* ZrO2 (amorphous), reaction Zr-O + H2S → Zr-SH + H-O of one molecule with one Zr-O bond, in the pre-reactive complex formed at one typical 2.04 Å bond, where the Zr to be attacked has 6 O neighbours in the host and the leaving O binds 3 Zr at 106° and 142° to that bond: r2SCAN+rVV10 (remark: a learned potential made the glass; other bonds change too) separation between the Zr under attack and the departing O 2.06 angstrom, distance from the molecule-derived S to the attacked Zr site 2.80 angstrom, r(S_mol···H_transferred) 1.34 angstrom, O(leaving)–H(transferred) distance 2.54 angstrom